Calculated properties

A P atom occupying a Si lattice site adjacent to an O vacancy in tetragonal zirconium(IV) silicate in I41/amd, #141 (in its lowest form at each charge) was studied in DFT (r2SCAN) (remark: not checked against measurements), where its ΔV_rel (q = +1, EF = EV) equals -3.8 Å^3, its defect relaxation volume in charge state +1 at EF = E_CBM equals 0.6 Å^3, its formation energy shift per percent of tensile biaxial (001) strain, q = +1, at EF = EV equals 24 meV/%, its minimum ∂E_form/∂ε over orientations, uniaxial tension along [100] with lateral relaxation, charge state +1, Fermi level at Ev equals 3 meV/% and its max ∂E_form/∂ε for [100] uniaxial stress, tension positive, maximum taken over orientations, charge state q = +1, εF = VBM equals 20 meV/%.

N on O's site next to Zn on Sn's site in rutile SnO2 in P42/mnm (in its lowest form at each charge) was studied in DD-r2SCAN (remark: not checked against measurements), where its relaxation volume in charge state 0 equals 3.0 Å^3.

An Al atom occupying a Zn lattice site adjacent to an Al atom occupying a Zn lattice site in cubic zinc monosulfide (in its lowest form at each charge) was studied in DD-r2SCAN (remark: the pair may not be bound; not checked against measurements), where its ΔV_rel (q = +2, EF = EV) equals 6.8 Å^3, its defect relaxation volume in charge state +2 at EF = E_CBM equals 26.5 Å^3, its (dE_f/dε_∥)_min over orientations, (001) biaxial strain, tension positive, q = +2, EF = E_VBM equals -29 meV/%, its maximum dE_f/dε over defect orientations for biaxial tensile strain in the (001) plane, q = +2, EF at the VBM equals -24 meV/%, its minimum ∂E_form/∂ε over orientations, uniaxial tension along [110] with lateral relaxation, charge state +2, Fermi level at Ev equals -15 meV/% and its max ∂E_form/∂ε for [110] uniaxial stress, tension positive, maximum taken over orientations, charge state q = +2, εF = VBM equals -11 meV/%.

Hf on Al's site next to N on O's site in θ-Al2O3 in C2/m (in its lowest form at each charge) was studied in DFT (r2SCAN) (remark: not checked against measurements), where its ΔV_rel (q = -1, EF = EV) equals 14.4 Å^3 and its defect relaxation volume in charge state -1 at EF = E_CBM equals 7.2 Å^3.

Within HSEsol, a Ga atom occupying a Ge lattice site adjacent to a Ga atom occupying a Ge lattice site in rutile germanium(IV) oxide in P42/mnm, #136 (in its lowest form at each charge) (remark: the pair may not be bound; not checked against measurements) is found to have a ΔV_rel (q = -2, EF = EV) of 6.8 Å^3, a defect relaxation volume in charge state -2 at EF = E_CBM of -9.8 Å^3, a formation energy shift per percent of tensile biaxial (001) strain, q = -2, at EF = EV of -137 meV/% and a strain derivative of the defect formation energy under uniaxial tension along [100], charge state -2, Fermi level at the VBM of -36 meV/%.

Within hybrid DFT (HSE06), a Fe atom occupying a Ga lattice site adjacent to a S atom occupying a N lattice site in hexagonal gallium mononitride (in its lowest form at each charge) (remark: not checked against measurements) is found to have a relaxation volume in charge state 0 of 13.9 Å^3, a rate of change of formation energy with (001) in-plane biaxial tensile strain at charge 0 of -287 meV/%, a strain derivative of the defect formation energy for uniaxial stress along [100] (tensile strain positive), charge state 0, minimum over defect orientations of -105 meV/% and a strain derivative of the defect formation energy for uniaxial stress along [100] (tensile strain positive), charge state 0, maximum over defect orientations of -94 meV/%.

A Be atom occupying an Al lattice site adjacent to a C atom occupying a N lattice site in wurtzite aluminium nitride (in its lowest form at each charge) was studied in DD-r2SCAN (remark: the pair may not be bound; not checked against measurements), where its ΔV_rel (q = -2, EF = EV) equals 1.3 Å^3, its defect relaxation volume in charge state -2 at EF = E_CBM equals -12.8 Å^3, its formation energy shift per percent of tensile biaxial (001) strain, q = -2, at EF = EV equals -267 meV/%, its minimum ∂E_form/∂ε over orientations, uniaxial tension along [100] with lateral relaxation, charge state -2, Fermi level at Ev equals -96 meV/% and its max ∂E_form/∂ε for [100] uniaxial stress, tension positive, maximum taken over orientations, charge state q = -2, εF = VBM equals -93 meV/%.

Zr on Si's site next to a vacancy of O in α-quartz SiO2 in P3221 (in its lowest form at each charge) was studied in DFT (r2SCAN) (remark: not checked against measurements), where its ΔV_rel (q = -1, EF = EV) equals 17.5 Å^3 and its defect relaxation volume in charge state -1 at EF = E_CBM equals 2.6 Å^3.

Al on a lattice site adjacent to Au on a lattice site in elemental silicon-I (in its lowest form at each charge) was studied in DD-r2SCAN, where its ΔV_rel (q = -1, EF = EV) equals 6.8 Å^3, its defect relaxation volume in charge state -1 at EF = E_CBM equals 9.6 Å^3, its (dE_f/dε_∥)_min over orientations, (001) biaxial strain, tension positive, q = -1, EF = E_VBM equals -97 meV/%, its maximum dE_f/dε over defect orientations for biaxial tensile strain in the (001) plane, q = -1, EF at the VBM equals -31 meV/%, its minimum ∂E_form/∂ε over orientations, uniaxial tension along [110] with lateral relaxation, charge state -1, Fermi level at Ev equals -124 meV/% and its max ∂E_form/∂ε for [110] uniaxial stress, tension positive, maximum taken over orientations, charge state q = -1, εF = VBM equals 33 meV/%.

Within DFT (r2SCAN), a F atom occupying an O lattice site adjacent to a La atom occupying a Hf lattice site in ordered Hf0.5Zr0.5O2 in Pc, #7 (an ordered alloy, in its lowest form at each charge) (remark: not checked against measurements) is found to have a ΔV_rel (q = -2, EF = EV) of 18.6 Å^3, a defect relaxation volume in charge state -2 at EF = E_CBM of 14.4 Å^3, a formation energy shift per percent of tensile biaxial (001) strain, q = -2, at EF = EV of -236 meV/% and a strain derivative of the defect formation energy under uniaxial tension along [100], charge state -2, Fermi level at the VBM of -35 meV/%.

A Ge interstitial defect in c-boron nitride (in the lowest form on its migration path) was studied in DFT (r2SCAN) (remark: a rival form or path lies close; not checked against measurements), where its ΔV_rel (q = +2, EF = EV) equals 21.3 Å^3 and its defect relaxation volume in charge state +2 at EF = E_CBM equals 22.3 Å^3.

N on O's site next to N on O's site in Cu2O in Pn-3m (in its lowest form at each charge) was studied in DFT (r2SCAN) (remark: the spin is unsure; not checked against measurements), where its relaxation volume in charge state 0 equals -2.6 Å^3.

In on Hf's site next to Ti on Hf's site in monoclinic HfO2 in P21/c (in its lowest form at each charge) was studied in DFT (r2SCAN) (remark: the pair may not be bound; not checked against measurements), where its ΔV_rel (q = -3, EF = EV) equals 9.6 Å^3 and its defect relaxation volume in charge state -3 at EF = E_CBM equals 7.0 Å^3.

Within DD-r2SCAN, an Al atom occupying an Y lattice site adjacent to the O self-interstitial in cubic yttrium sesquioxide (in its lowest form at each charge) (remark: not checked against measurements) is found to have a relaxation volume in charge state 0 of -7.6 Å^3, a (dE_f/dε_∥)_min over orientations, (001) biaxial strain, tension positive, q = 0 of 47 meV/%, a largest (most positive or least negative) strain derivative of the formation energy among defect orientations, (001) biaxial tension, q = 0 of 91 meV/%, a strain derivative of the defect formation energy for uniaxial stress along [110] (tensile strain positive), charge state 0, minimum over defect orientations of -2 meV/% and a strain derivative of the defect formation energy for uniaxial stress along [110] (tensile strain positive), charge state 0, maximum over defect orientations of 58 meV/%.

Within DD-r2SCAN, a Hf atom occupying a Si lattice site adjacent to a P atom occupying a Si lattice site in beta-trisilicon tetranitride (in its lowest form at each charge) (remark: not checked against measurements) is found to have a ΔV_rel (q = +1, EF = EV) of 8.8 Å^3, a defect relaxation volume in charge state +1 at EF = E_CBM of 11.0 Å^3, a formation energy shift per percent of tensile biaxial (001) strain, q = +1, at EF = EV of -207 meV/%, a minimum ∂E_form/∂ε over orientations, uniaxial tension along [100] with lateral relaxation, charge state +1, Fermi level at Ev of -154 meV/% and a max ∂E_form/∂ε for [100] uniaxial stress, tension positive, maximum taken over orientations, charge state q = +1, εF = VBM of -10 meV/%.

A Ga atom occupying an In lattice site adjacent to a F interstitial defect in cubic diindium trioxide (in its lowest form at each charge) was studied in hybrid DFT (HSE06) (remark: not checked against measurements), where its ΔV_rel (q = -1, EF = EV) equals -1.4 Å^3, its defect relaxation volume in charge state -1 at EF = E_CBM equals -7.4 Å^3, its (dE_f/dε_∥)_min over orientations, (001) biaxial strain, tension positive, q = -1, EF = E_VBM equals 11 meV/%, its maximum dE_f/dε over defect orientations for biaxial tensile strain in the (001) plane, q = -1, EF at the VBM equals 22 meV/%, its minimum ∂E_form/∂ε over orientations, uniaxial tension along [110] with lateral relaxation, charge state -1, Fermi level at Ev equals -30 meV/% and its max ∂E_form/∂ε for [110] uniaxial stress, tension positive, maximum taken over orientations, charge state q = -1, εF = VBM equals 38 meV/%.

An As atom occupying a Si lattice site adjacent to a N interstitial defect in 4H-carborundum (in its lowest form at each charge) was studied in hybrid DFT (HSE06) (remark: the pair may not be bound; not checked against measurements), where its ΔV_rel (q = +2, EF = EV) equals 12.7 Å^3, its defect relaxation volume in charge state +2 at EF = E_CBM equals 13.4 Å^3, its formation energy shift per percent of tensile biaxial (001) strain, q = +2, at EF = EV equals -414 meV/%, its minimum ∂E_form/∂ε over orientations, uniaxial tension along [100] with lateral relaxation, charge state +2, Fermi level at Ev equals -212 meV/% and its max ∂E_form/∂ε for [100] uniaxial stress, tension positive, maximum taken over orientations, charge state q = +2, εF = VBM equals -70 meV/%.

Ga on Ge's site next to interstitial H in diamond-cubic Ge in Fd-3m (in its lowest form at each charge) was studied in DD-r2SCAN, where its relaxation volume in charge state 0 equals 11.0 Å^3, its rate of change of formation energy with (001) in-plane biaxial tensile strain at charge 0 equals -66 meV/%, its strain derivative of the defect formation energy for uniaxial stress along [110] (tensile strain positive), charge state 0, minimum over defect orientations equals -42 meV/% and its strain derivative of the defect formation energy for uniaxial stress along [110] (tensile strain positive), charge state 0, maximum over defect orientations equals -22 meV/%.

An Al interstitial defect in bixbyite scandium sesquioxide (in the lowest form on its migration path) was studied in DFT (r2SCAN) (remark: a rival form or path lies close; not checked against measurements), where its ΔV_rel (q = +3, EF = EV) equals 16.2 Å^3 and its defect relaxation volume in charge state +3 at EF = E_CBM equals 20.2 Å^3.

A P atom occupying a Si lattice site adjacent to a P atom occupying a Si lattice site in zircon-type hafnium(IV) silicate (in its lowest form at each charge) was studied in hybrid DFT (HSE06) (remark: the pair may not be bound; not checked against measurements), where its ΔV_rel (q = +2, EF = EV) equals -2.8 Å^3, its defect relaxation volume in charge state +2 at EF = E_CBM equals 5.1 Å^3, its formation energy shift per percent of tensile biaxial (001) strain, q = +2, at EF = EV equals -16 meV/%, its minimum ∂E_form/∂ε over orientations, uniaxial tension along [100] with lateral relaxation, charge state +2, Fermi level at Ev equals -9 meV/% and its max ∂E_form/∂ε for [100] uniaxial stress, tension positive, maximum taken over orientations, charge state q = +2, εF = VBM equals -7 meV/%.

Ag on Zn's site in wurtzite ZnO in P63mc (in its lowest form at each charge) was studied in HSEsol (remark: not checked against measurements), where its relaxation volume in charge state 0 equals 6.6 Å^3, its rate of change of formation energy with (001) in-plane biaxial tensile strain at charge 0 equals -107 meV/% and its strain derivative of the defect formation energy under uniaxial tension along [100], charge state 0 equals -29 meV/%.

Within HSEsol, a Ca atom occupying a Ga lattice site adjacent to a Zr atom occupying a Ga lattice site in beta-gallium sesquioxide (in its lowest form at each charge) (remark: not checked against measurements) is found to have a ΔV_rel (q = +1, EF = EV) of 18.5 Å^3 and a defect relaxation volume in charge state +1 at EF = E_CBM of 25.6 Å^3.

A Br interstitial defect in anatase titanium(IV) oxide (in the lowest form on its migration path) was studied in hybrid DFT (HSE06) (remark: not checked against measurements), where its ΔV_rel (q = +1, EF = EV) equals 13.5 Å^3 and its defect relaxation volume in charge state +1 at EF = E_CBM equals 13.3 Å^3.

A Si atom occupying a Sb lattice site adjacent to a Sb vacancy in zincblende gallium(III) antimonide (in its lowest form at each charge) was studied in DFT (r2SCAN) (remark: not checked against measurements), where its ΔV_rel (q = +2, EF = EV) equals 13.3 Å^3, its defect relaxation volume in charge state +2 at EF = E_CBM equals 58.5 Å^3, its (dE_f/dε_∥)_min over orientations, (001) biaxial strain, tension positive, q = +2, EF = E_VBM equals -56 meV/%, its maximum dE_f/dε over defect orientations for biaxial tensile strain in the (001) plane, q = +2, EF at the VBM equals -49 meV/%, its minimum ∂E_form/∂ε over orientations, uniaxial tension along [110] with lateral relaxation, charge state +2, Fermi level at Ev equals -31 meV/% and its max ∂E_form/∂ε for [110] uniaxial stress, tension positive, maximum taken over orientations, charge state q = +2, εF = VBM equals -23 meV/%.

Within DFT (r2SCAN), a Bi atom occupying a Ga lattice site in zincblende gallium monoarsenide (in its lowest form at each charge) is found to have a ΔV_rel (q = +2, EF = EV) of 22.0 Å^3, a defect relaxation volume in charge state +2 at EF = E_CBM of 57.4 Å^3, a formation energy shift per percent of tensile biaxial (001) strain, q = +2, at EF = EV of -114 meV/% and a strain derivative of the defect formation energy under uniaxial tension along [110], charge state +2, Fermi level at the VBM of -56 meV/%.

Within DFT-PBEsol, a K interstitial defect in zincblende boron monoarsenide (in the lowest form on its migration path) (remark: not checked against measurements) is found to have a ΔV_rel (q = +1, EF = EV) of 30.0 Å^3 and a defect relaxation volume in charge state +1 at EF = E_CBM of 28.9 Å^3.

A Mg atom occupying a Zr lattice site adjacent to a Ti atom occupying a Zr lattice site in monoclinic zirconium(IV) oxide (in its lowest form at each charge) was studied in DD-r2SCAN (remark: not checked against measurements), where its ΔV_rel (q = -2, EF = EV) equals -2.3 Å^3, its defect relaxation volume in charge state -2 at EF = E_CBM equals -2.9 Å^3, its formation energy shift per percent of tensile biaxial (001) strain, q = -2, at EF = EV equals 69 meV/% and its strain derivative of the defect formation energy under uniaxial tension along [100], charge state -2, Fermi level at the VBM equals -62 meV/%.

Within DD-r2SCAN, Mg on a lattice site adjacent to a H interstitial defect in diamond (carbon) (in its lowest form at each charge) is found to have a ΔV_rel (q = -1, EF = EV) of 13.0 Å^3, a defect relaxation volume in charge state -1 at EF = E_CBM of 12.2 Å^3, a (dE_f/dε_∥)_min over orientations, (001) biaxial strain, tension positive, q = -1, EF = E_VBM of -689 meV/%, a maximum dE_f/dε over defect orientations for biaxial tensile strain in the (001) plane, q = -1, EF at the VBM of -668 meV/%, a minimum ∂E_form/∂ε over orientations, uniaxial tension along [110] with lateral relaxation, charge state -1, Fermi level at Ev of -408 meV/% and a max ∂E_form/∂ε for [110] uniaxial stress, tension positive, maximum taken over orientations, charge state q = -1, εF = VBM of -253 meV/%.

Within hybrid DFT (HSE06), La on Ca's site next to Na on Ca's site in CaF2 in Fm-3m (in its lowest form at each charge) (remark: not checked against measurements) is found to have a ΔV_rel (q = +1, EF = EV) of 12.9 Å^3 and a defect relaxation volume in charge state +1 at EF = E_CBM of 25.1 Å^3.

Within DD-r2SCAN, a P atom occupying a Si lattice site adjacent to a P atom occupying a Si lattice site in sinoite (disilicon dinitride oxide) (in its lowest form at each charge) (remark: not checked against measurements) is found to have a ΔV_rel (q = -2, EF = EV) of 12.4 Å^3, a defect relaxation volume in charge state -2 at EF = E_CBM of -7.9 Å^3, a formation energy shift per percent of tensile biaxial (001) strain, q = -2, at EF = EV of -209 meV/% and a strain derivative of the defect formation energy under uniaxial tension along [100], charge state -2, Fermi level at the VBM of -33 meV/%.